| Compound | System | Theory | Remark | Initial-state oxygen 1s core-electron binding energy minus its mean value in the film without defects [eV] | Initial-state contribution to the O 1s binding energy shift, referenced to the same atom with no defect present [eV] |
|---|---|---|---|---|---|
| amorphous In-Ga oxide (In:Ga = 2:1) | O atom (bonded to 1 In and 3 Ga; to 1 In and 2 Ga without the defect; 1.59 Å from the defect) at an O vacancy (charge +2; the missing O was bonded to 2 In and 2 Ga; nearest metals In at 1.8 Å, Ga at 2.1 Å, In at 2.2 Å, Ga at 2.6 Å and Ga at 3.4 Å) | r2SCAN | not checked against measurements; a learned potential made the glass; includes a lasting rearrangement of the glass; without the cell's charged background, about 0.2 eV higher per unit of positive charge; with the core hole its sign may differ | 0.51 | 0.35 |
| amorphous InGaZnO4 | O atom (bonded to 2 In and 1 Zn; 2.93 Å from the defect) at an O vacancy holding one H (charge -1; as H on metal; the missing O was bonded to 3 In and 1 Zn; nearest metals In at 1.7 Å, Zn at 1.7 Å, In at 2.1 Å, In at 2.5 Å and Ga at 3.6 Å) | r2SCAN | not checked against measurements; a learned potential made the glass; it may ionize in a larger cell; metals trap two of the electrons, and in HSE06 such forms are almost never as stable as charge +1; without the cell's charged background, about 0.2 eV higher per unit of positive charge; with the core hole its sign may differ | -0.35 | -0.03 |
| amorphous GaZnO_x (Ga/Zn = 1/5) | O atom (bonded to 1 Ga and 3 Zn; 2.60 Å from the defect) at interstitial H (charge -1; as H on metal; nearest metals Zn at 1.7 Å, Ga at 1.8 Å, Zn at 2.2 Å, Zn at 3.0 Å and Zn at 3.1 Å) | r2SCAN | not checked against measurements; a learned potential made the glass; usually not the lowest form at this charge; without the cell's charged background, about 0.2 eV higher per unit of positive charge; with the core hole its sign may differ | -0.70 | -0.25 |